Computed values

Cs4Co2Se3SF2 [Cm] by PET-OMat-S (machine-learned potential) => incompressibility 41 GPa
ordered Cd$_{0.6}$Hg$_{0.4}$Te [Imm2, No. 44] by DFT (PBEsol) => incompressibility 41 GPa
LaY$_{5}$SbAs$_{5}$ [P1, No. 1] by PET-OMAD-S (machine-learned potential) => incompressibility 73 GPa
Ti$_{8}$FeCo$_{3}$In$_{4}$ [P1, No. 1] by PET-OMat-S (machine-learned potential) => incompressibility 98 GPa
Ag$_{6}$ZrSnSe$_{8}$ [Amm2, No. 38] by PET-OMat-S (machine-learned potential) => incompressibility 47 GPa
Ba$_{4}$Mg$_{4}$Bi$_{2}$SbAsH$_{4}$ [Pm, No. 6] by r2SCAN meta-GGA => incompressibility 33 GPa
NbMoGe4 [C2/m] by DFT (PBEsol) => incompressibility 167 GPa
Ca$_{2}$MgSe$_{3}$ [Immm, No. 71] by PET-OMat-S+D3(BJ) (machine-learned potential) => incompressibility 56 GPa
Y$_{3}$ScGa$_{2}$Se$_{6}$ [Cm, No. 8] by MACE-MPA-0 (machine-learned potential) => incompressibility 54 GPa
Na$_{2}$TeF$_{6}$ [P312, No. 149] by DFT (PBEsol) => incompressibility 27 GPa
Sr$_{4}$NiO$_{6}$ [R-3c, No. 167] by DFT (PBEsol) => incompressibility 102 GPa
Nb$_{3}$Co$_{4}$Ge$_{4}$ [Immm, No. 71] by MACE-MPA-0 (machine-learned potential) => incompressibility 214 GPa
MgCdSn$_{8}$Te$_{10}$ [P4/m, No. 83] by PET-MAD-S 1.6 (machine-learned potential) => incompressibility 39 GPa
Rh$_{6}$Mg$_{4}$InGa [I4/mmm, No. 139] by DFT (PBEsol) => incompressibility 145 GPa
Au7Cd2Ag [Cm] by PET-MAD-S 1.6 (machine-learned potential) => incompressibility 107 GPa
Nb2C [P-3m1] by DFT (PBEsol) => incompressibility 234 GPa